{"formula": "TaMoC", "sg": "C2/m", "case": "O interstitial", "xc": "DFT (r2SCAN)", "Eb of one added O atom [eV]": 1.96, "volume change on inserting one O atom [Å³]": 8.7, "change in total magnetic moment of the cell on adding one O atom [μB]": 0.00}